- H atom loss from gaseous SiH2(OSiH3) to form SiH(OSiH3): r2SCAN-D4//ωB97X-D3(BJ) (remark: not checked against measurements) bond strength (BDE, 0 K) 2.69 eV
- aqueous conversion of [Bi(H3SiO4)(H2O)7]²⁺ (dodecahedral, singlet, ligand bound by 1 O, protonated at O ×3) to [Bi(H3SiO4)(H2O)6]²⁺ (pentagonal bipyramidal, singlet, ligand bound by 1 O, protonated at O ×3), balanced by liquid water; ligand, in any protonation state: silicate: ωB97M-V/SMD//B3LYP-D4 with no outer waters (remark: not checked against measurements) standard Gibbs free energy change at 25 °C 3.4 kJ/mol
- monoclinic HfO2, S_O, 3-coordinate O site, mean O–Hf bond length 2.08 Å, spin-only moments 0 μB (charge +2) and 1 μB (charge +1): r2SCAN (remark: it has rearranged away from the named sites; one charge is never the lowest (negative U); such energies were too low in their lab check) vertical optical emission energy, conduction band to defect, charge +2 before capture 0.77 eV
- second transition state in the aqueous cleavage of the Ge-O bond of Ge(OH)3-OSi(OH)3 (a cluster model of SiGe's oxide) by acid hydrolysis with H3O⁺, 3 further explicit waters, etchant at 1 mol/L, associative path; at this point: H transfer: ωB97M-V/SMD//B3LYP-D4 Wiberg index of the scissile Ge–O bond to the leaving group 0.49, IAO atomic charge at the Ge centre 1.77 e, charge of the departing O atom in the intrinsic atomic orbital basis -0.87 e
- gas-phase reaction AlH2Et → AlH2 + Et: a collision-limit estimate on PBE0-D3(BJ) (remark: not checked against measurements) upper bound on log10(k∞/s⁻¹) at 200 °C -14.8, upper bound on log10(k∞/s⁻¹) at 300 °C -9.0, upper bound on log10(k∞/s⁻¹) at 400 °C -4.9
- gas-phase reaction Mo(acac)3 + NH3 → Mo(NH2)(acac)2 + Hacac, acac: acetylacetonato: ωB97M-V//PBE0-D3(BJ) (remark: not checked against measurements) enthalpy of reaction at 298 K 163.1 kJ/mol, Gibbs energy change on reaction at 298 K and 1 bar 144 kJ/mol, Gibbs energy change on reaction at 500 K and 1 bar 129 kJ/mol, Gibbs energy change on reaction at 700 K and 1 bar 114 kJ/mol
- ZnGaInO4 (#10), Ir_Ga, Ga and Zn ordered in rows, charge +3, spin 1/2, about Cs symmetry, nucleus: In with 6 O at 2.15 to 2.33 Å, 3.73 Å from the atom with the most spin: PBEsol on HSE06 geometries e²Qq/h of ¹¹⁵In 205 MHz, Voronoi spin population of the atom -0.001 electrons
- monoclinic (P21/c) ZrO2 with uncompensated vacancies on 1.56% of the O sites, clamped to the polar phase's (001) plane at +2% biaxial strain, in its own lowest orientation, Zr32O63 cell: LDA (remark: not checked against measurements) shortest pseudocubic lattice parameter 5.110 Å, intermediate edge length of the pseudocubic cell 5.117 Å, length of the longest pseudocubic cell edge 5.317 Å
- elementary step CH3C(O)O* + * → CH2C(O)O* + H* on Ru(0001): RPBE//rev-vdW-DF2 (remark: not checked against measurements) reaction energy E_rxn, non-interacting separate adsorbates 0.46 eV
- gaseous InMe2(GeH3)⁺, doublet, cation of: (germyl)dimethylindium: ωB97X-D3(BJ) Hirshfeld atomic charge of In 0.72 e, Hirshfeld charge on each CH3 ligand -0.02 e, Hirshfeld charge on the germyl ligand 0.32 e, Hirshfeld spin on In 0.23, Hirshfeld ρs per Me ligand 0.07, Hirshfeld spin population on the germyl ligand 0.64
- scission of surface-bound Ti(NH2)Br into surface-bound TiBr and NH2 on the N/Ti termination of TiN(100): r2SCAN+rVV10//rev-vdW-DF2 (remark: this method puts whole depositions too far uphill) reaction energy E_rxn, non-interacting separate adsorbates 1.84 eV
- methylated amorphous SiO2 (a model of SiOCH), with 2.8 Si-CH3 and 1.4 OH per nm², (tert-butyl)phosphine adsorbed, 1.45 nm² cell: transition-state theory on HSE06-D3(BJ)//r2SCAN+rVV10 (remark: not checked against measurements; one patch of a glass that a learned potential made; the slab may have a lower form) Arrhenius activation energy of molecular desorption at 250 °C 0.65 eV, log10 k_des (k_des in s⁻¹) for desorption of the intact molecule at 150 °C 8.9, log10 k_des (k_des in s⁻¹) for desorption of the intact molecule at 250 °C 10.4, log10 k_des (k_des in s⁻¹) for desorption of the intact molecule at 350 °C 11.4, log10 k_des (k_des in s⁻¹) for desorption of the intact molecule at 450 °C 12.1
- isolated neutral H–Ti diatomic system, lowest-energy electronic solution found, vs. two non-interacting atoms: scalar-relativistic r2SCAN (remark: not checked against measurements) pair interaction energy at an interatomic distance of 0.25 Å 372.6 eV, pair interaction energy at an interatomic distance of 0.3 Å 256.3 eV
- otherwise H-covered Si(001) with a (2×1) reconstruction, reaction Cl* + H* → HCl(g) (recombinative desorption) with one atom from each of two neighbouring top atoms that aren't dimerised (GeH-Cl and GeH-H), in-plane supercell area 2.36 nm²: RPBE//r2SCAN+rVV10 (remark: r2SCAN+rVV10 missed its lab check on barriers; a higher saddle may lie on the way; a lower path may exist; the surface rearranged as it relaxed) ΔE‡ 1.59 eV, activation energy of the reverse reaction starting from the adsorbed products 1.53 eV
- wurtzite GaN (#186), Na_Ga, net spin moment: 2 μB for charge 0, 1 μB for charge -1: DD-r2SCAN acceptor level (0/1-) above Ev 1.14 eV, acceptor level (0/1-) below Ec 2.55 eV
- CHCHN(ads) → C2H2(ads) + N(ads) on Si-terminated NiSi2(111): RPBE//rev-vdW-DF2 (remark: not checked against measurements) reaction energy E_rxn, non-interacting separate adsorbates 1.16 eV
- diffusion of the Al self-interstitial along the Σ3 (112)[1-10] symmetric tilt grain boundary in L12 Al3Sc: PBEsol (remark: not checked against measurements) segregation energy relative to the same defect in bulk Al3Sc (negative = favourable) -2.19 eV
- F atom loss from gaseous ReF5 to form ReF4: r2SCAN-D4//ωB97X-D3(BJ) (remark: not checked against measurements) bond strength (BDE, 0 K) 4.25 eV
- amorphous phase of In-Ga-Zn-O with 4:1:1 cation stoichiometry, In atom (bonded to 6 O; 3.54 Å from the defect) at an O vacancy holding one H (charge +1; as H on metal; the missing O was bonded to 2 In and 1 Ga; nearest metals In at 2.0 Å, In at 2.2 Å, Ga at 2.9 Å, In at 3.3 Å and In at 3.9 Å): HSE06 on r2SCAN geometries (remark: such values missed their lab check, which had only other elements; a learned potential made the glass; includes a lasting rearrangement of the glass; the sign means little, as η is near 1) C_Q(¹¹⁵In) 230 MHz
- amorphous SiOCN with 11% H (modelled as Si40O40N18C10H14), one Ar atom, at one cell's bottleneck, in a ring of 8 Si, 1 C, 2 N and 5 O atoms, centred 2.12 Å from the nearest atom of the undisturbed glass, closest contact Ar to H 2.34 Å: r2SCAN+rVV10 (remark: not checked against measurements; the glass is a bond-switching model) activation energy for permeation, from the gas phase to the top of the easiest path through the glass 0.48 eV, migration energy Em (deepest site to the peak of the lowest-barrier path across the glass) 0.74 eV, zero-point vibrational energy correction to the permeation barrier height 0.02 eV
- isolated neutral H–K diatomic system, lowest-energy electronic solution found, classical scattering integral over the repulsive part of the pair potential, energy as ECM: scalar-relativistic Hartree-Fock (remark: not checked against measurements) cross section for momentum transfer at an energy of 100 eV 0.846 Å², cross section for momentum transfer at an energy of 300 eV 0.347 Å², cross section for momentum transfer at an energy of 1000 eV 0.0970 Å², cross section for momentum transfer at an energy of 3000 eV 0.0251 Å²
- clean molybdenum (110) surface, reaction MoCl5 → MoCl4* + Cl* at a full inhibitor layer of diethyl sulfide (bound by Et2S → C2H5S* + C2H5*; 2.6 per nm²), less one molecule per cell,, in-plane cell area 1.54 nm²: optB88-vdW//r2SCAN+rVV10 (remark: not checked against measurements; an unconfirmed saddle; the inhibitors move aside, over an unknown barrier; the reference layer relaxed to a lower form) saddle-point energy relative to the isolated reactants -5.82 eV, transition-state energy relative to the adsorbed state 0.35 eV
- gaseous FeCpEt(CO), name: carbonyl(cyclopentadienyl)(ethyl)iron: ωB97X-D3(BJ) (remark: a ground state's spin is unsure) zero-point energy 4.362 eV
- anatase TiO2, Fe_Ti, charge +2, spin 2, about Cs symmetry, nucleus: O with 1 Fe at 1.90 Å and 2 Ti at 2.16 to 2.33 Å, 1.9 Å from the atom with the most spin: DD-PBE0 on HSE06 geometries (remark: a lower, rearranged state exists) isotropic part of the ¹⁷O hyperfine tensor -13.9 MHz, ¹⁷O dipolar hyperfine coupling T (A∥ = a_iso + 2T) -30.1 MHz, CQ(¹⁷O) -11.4 MHz, Voronoi spin population of the atom 0.838 electrons
- C2H4 adsorbed on Si-terminated hexagonal MoSi2(10-11): rev-vdW-DF2 shortest C-Si distance (adsorbate C, surface Si) 1.91 Å, adsorbate C–H bond length 1.10 Å, C-C bond length of the adsorbed species 1.54 Å
- AlMe3 adsorbed on β-Si3N4(0001) with 6.0 F and 6.0 NH per nm², intact molecule, surface coverage 0.67 nm^-2: rev-vdW-DF2//r2SCAN+rVV10 (remark: not checked against measurements; at best metastable, as a reacted form is lower in r2SCAN+rVV10) adsorption energy referenced to ½ (AlMe3)2 -0.15 eV
- polar orthorhombic (Pca21) Hf0.5Zr0.5O2 with Co on 3.12% of the cation sites and compensating vacancies on 1.56% of the O sites, fully relaxed (zero stress), one Zr16Hf15CoO63 SQS realization, single ferroelectric domain, Voigt axes 1 ∥ long lattice vector and 3 ∥ P counted from fluorite: PBEsol (remark: not checked against measurements) stiffness matrix element C11 352 GPa, stiffness matrix element C22 368 GPa, stiffness matrix element C33 368 GPa, stiffness matrix element C23 123 GPa, stiffness matrix element C13 110 GPa, stiffness matrix element C12 137 GPa
- gas-phase reaction Sn(hmds)2 + HF → SnF(hmds) + SiMe3(NHSiMe3), hmds: bis(trimethylsilyl)amido: transition-state theory on ωB97M-V//PBE0-D3(BJ) (remark: not checked against measurements; the reactants first form a complex; the barrier from the reactants' complex may be much higher) log10 of the pseudo-first-order rate constant in s⁻¹ at 100 Pa of co-reactant and 200 °C 6.0, log10 of the pseudo-first-order rate constant in s⁻¹ at 100 Pa of co-reactant and 300 °C 5.3, log10 of the pseudo-first-order rate constant in s⁻¹ at 100 Pa of co-reactant and 400 °C 4.9
- the aqueous cleavage of the Si-N bond of Si(NH2)(OH)2-NH2 (a cluster model of silicon nitride) by water, 3 further explicit waters, in pure water, associative path: LC-ωPBE-D3(BJ)/SMD//B3LYP-D4 (remark: this method missed its lab check; in ωB97M-V/SMD it lies below a neighboring minimum, so is no barrier from that side) Gibbs free energy of TS3 (2 H transfers) relative to the separated reactants at 25 °C 45.8 kJ/mol
- gaseous RuI(CO)3⁺, cation of: tricarbonyliodoruthenium: ωB97M-V//ωB97X-D3(BJ) multiplicity of the electronic ground state 1
- reaction CH3CH* + O* → CH2CH* + OH* on the Cu(111) surface: rev-vdW-DF2 (remark: not checked against measurements) reaction energy E_rxn, non-interacting separate adsorbates -0.43 eV
- substitution step from [WO(O2)2(H2O)2] + H2O2 to [WO(HO2)(H2O2)(O2)(OH)] + H2O in water, ligand, in any protonation state: peroxide: r2SCAN-D4/SMD//B3LYP-D4 with no outer waters (remark: not checked against measurements, and ωB97M-V/SMD's mean absolute error on binding constants is 8.1 log units) logarithm of the equilibrium constant (log_10 K) at 25 °C -5.0